{"formula": "CaTi3O7", "sg": "Pnma", "xc": "r2SCAN+U (on a learned potential's structures, which DFT didn't relax again where its forces were small, with any size correction from that potential's own relaxations)", "migration barrier for interstitial Cu along the easiest path [eV]": 0.465}
{"formula": "yttrium ruthenate (Y2Ru2O7)", "sg": "Fd-3m, #227", "xc": "r²SCAN", "shear modulus [GPa]": 97, "Young's modulus [GPa]": 251}
{"formula": "ZrSnO3", "sg": "R-3, #148", "xc": "G0W0 with spin-orbit coupling", "computed band gap [eV]": 3.66}
{"formula": "Ni7PtSi8", "sg": "P-1, #2", "case": "(-111) slab", "xc": "the study of adsorption in BEEF-vdW (on RPBE's structures)", "spread of the adsorption energy of H over BEEF-vdW's ensemble [eV]": 0.09, "spread of the adsorption energy of S over BEEF-vdW's ensemble [eV]": 0.13, "spread of the adsorption energy of H less that of S over BEEF-vdW's ensemble [eV]": 0.16}
{"formula": "PdV2Se6", "sg": "C2/m, #12", "xc": "r2SCAN+rVV10", "net moment [μB per atom]": 0.00}
{"formula": "Ag3Ge5P6", "sg": "I-43m", "case": "Pd on Ag's site", "xc": "a hydrogen-like model (on r2SCAN+rVV10's band mass)", "remark": "a hydrogen-like estimate", "defect's deepest level, from the nearer band edge [eV]": 0.03, "dopant acceptor level above the valence-band top [eV]": 0.03}
{"formula": "CuPtS2", "sg": "Pmna, #53", "xc": "r²SCAN", "net moment [μB per atom]": 0.00}
{"formula": "AlGeTe", "sg": "R-3m, #166", "xc": "HSE", "computed band gap [eV]": 1.28}